Computed values

RPBE//rev-vdW-DF2 gives the reaction Ti(N(CH3)2)(Cp)* → Ti(Cp)* + N(CH3)2* on Si-terminated C54-TiSi2(111) an activation energy from the adsorbed reactant of 0.24 eV. r2SCAN+rVV10 predicts that Pt_5 cluster adsorbed on Ti(0001) (lowest form found, unreacted with the surface) (remark: this method missed its lab check; a larger cell may hold a lower, longer shape; the slab's magnetism may be an artefact) has an adatom detachment energy (one atom, final state an isolated adatom) of 0.35 eV. r2SCAN predicts that an O atom (bonded to 1 Ga and 3 Zn at 1.86 to 2.22 Å) in non-crystalline Ga-Zn oxide of metal composition Ga:Zn = 1:5 (defect-free, quenched sample 2) (remark: such values missed their lab check; a learned potential made the glass) has an oxygen-17 quadrupolar coupling C_Q of 3.48 MHz and a quadrupole asymmetry parameter η of 0.71. r2SCAN gives migration of the F_N–V_N pair in TiN (path: the lowest for long-range travel) (remark: a rival form or path lies close; not checked against measurements) an activation volume for migration (positive when the barrier increases with pressure) of 5.2 Å3, a rate of change of the diffusion barrier with equibiaxial tensile strain in the (001) plane, lowest value over orientations of -197 meV/%, a strain derivative of the migration barrier for biaxial strain in the (001) plane (tensile positive), maximum over orientations of -94 meV/%, a lower limit over orientations of the slope of hopping barrier versus tensile strain, uniaxial loading along [100] of -109 meV/% and a largest (most positive) strain coefficient of the migration energy among orientations, under uniaxial tension along [100] of -24 meV/%. r2SCAN predicts that a Zn atom (bonded to 4 O at 1.97 to 2.07 Å) in In-Ga-Zn oxide (amorphous, 2:1:2 metal atomic ratio) (defect-free, quenched sample 1) (remark: such values missed their lab check; a learned potential made the glass) has a ⁶⁷Zn quadrupole coupling C_Q (eQV_zz/h) of 32.7 MHz and a quadrupole asymmetry parameter η of 0.57. r2SCAN predicts that a Zn atom (with a share of the trapped electrons; neighbours O at 1.95 and 1.96 Å; nearest metal Zn at 2.59 Å; 1.35 Å from the defect) at an O vacancy (charge 0; the missing O was bonded to 1 In and 3 Zn; nearest metals Zn at 1.4 Å, Zn at 1.8 Å, Zn at 1.9 Å, In at 2.3 Å and Zn at 3.0 Å) in non-crystalline In-Zn oxide of metal composition In:Zn = 1:1 (remark: not checked against measurements; a learned potential made the glass; with the core hole its sign may differ) has an initial-state contribution to the Zn 1s binding energy shift from the average over Zn atoms in the defect-free film of 1.20 eV and a ΔE_B(Zn 1s, initial state) with respect to the same site in the defect-free cell of 1.37 eV. PBE0-D3(BJ) on r2SCAN+rVV10 geometries gives one HCl molecule in amorphous BN with sp² bonding (remark: not checked against measurements; the glass is a bond-switching model; for the intact gas, which may also react with the glass) a solution energy E_sol at the lowest-energy site (gas-phase reference, negative = bound, median over 5 simulation cells) of -0.37 eV. HSE06 predicts that a S-for-Si substitution in 4H-SiC (in its lowest form at each charge) (remark: the same atoms are lower as another defect; not checked against measurements) has a (+1/0) charge transition level above the VBM at -1.5% hydrostatic volume change of 2.180 eV, a (+1/0) charge transition level above the VBM at +1.5% hydrostatic volume change of 2.087 eV, a (+1/0) charge transition level above the VBM at +2% biaxial strain in the (001) plane of 1.865 eV, a (+1/0) charge transition level above the VBM at -1% strain under uniaxial stress along [100], most favorable defect orientation of 2.072 eV and a (+1/0) charge transition level above the VBM at +1% strain under uniaxial stress along [100], most favorable defect orientation of 2.045 eV.